Calculated properties

r²SCAN gives P at the Ge position (P(Ge)) in argutite (GeO₂) (in the q = +1 charge state) a P-O bond length (4 nearest O atoms) of 1.73 Å, a P–O stretching force constant for the 4 nearest O neighbors of 4.2 eV/Å², a d(P–O) for the 5th–6th nearest O atoms of 1.79 Å and a k_stretch(P–O) for the 5th–6th nearest O of -0.9 eV/Å². HSE06 predicts that P at the Ga position (P(Ga)) in alpha-Ga₂O₃ (#167) (in the q = +2 charge state) has a P-O bond length (3 nearest O atoms) of 1.68 Å, a P–O stretching force constant for the 3 nearest O neighbors of 8.4 eV/Å², a d(P–O) for the 4th–6th nearest O atoms of 1.82 Å and a k_stretch(P–O) for the 4th–6th nearest O of -0.4 eV/Å². HSE06 predicts that P at the O position (P(O)) in ZnInGaO₄ (#160) (modeled as an ordered structure, phosphorus relaxed away from the oxygen site surrounded by 3 Ga and 1 Zn atoms, defect charge +1) (remark: its small supercell probably lowers the symmetry) has a distance r(P–O) to the nearest O (counting atoms neighbouring P or its initial position) of 1.65 Å, a longitudinal spring constant between phosphorus and its nearest oxygen atom among the neighbors of its relaxed and initial positions of 20.9 eV/Å², a distance r(P–Ga) to the nearest Ga (counting atoms neighbouring P or its initial position) of 2.14 Å, a longitudinal spring constant between phosphorus and its nearest gallium atom among the neighbors of its relaxed and initial positions of 17.3 eV/Å², an interatomic distance from P to each of its 2nd to 3rd nearest Ga among the neighbours of P and of its original site of 2.27 Å and a P–Ga bond-stretching force constant k (2nd–3rd closest Ga among the neighbours of P and of its original site) of 10.4 eV/Å². r²SCAN gives P on Hf's site in monoclinic HfO2 (P21/c) (charge +1, P relaxed off the site) a P–O distance (5th nearest O among the neighbors of P and of its original site) of 2.90 Å, a stretching constant k(P–O) for the 5th nearest O among atoms neighboring P or its starting site of -1.6 eV/Å², a P–O distance (6th nearest O among the neighbors of P and of its original site) of 2.97 Å, a stretching constant k(P–O) for the 6th nearest O among atoms neighboring P or its starting site of -1.8 eV/Å², a P–O distance (7th nearest O among the neighbors of P and of its original site) of 2.97 Å and a stretching constant k(P–O) for the 7th nearest O among atoms neighboring P or its starting site of -1.3 eV/Å². HSE06 gives P at the Al position (P(Al)) in α-Al₂O₃ (#167) (q = -2, P displaced from the lattice site after relaxation) a phosphorus–oxygen separation (3 closest O atoms neighbouring P or its initial position) of 1.92 Å, a spring constant for stretching between phosphorus and each of the 3 closest oxygen atoms adjacent to it or to its initial position of 2.3 eV/Å², a distance r(P–O) to the 4th–6th closest O (counting the neighbours of P and those of its starting position) of 2.79 Å and a k_stretch(P–O) for the 4th–6th closest O to P among those adjacent to it or to its initial site of 1.4 eV/Å².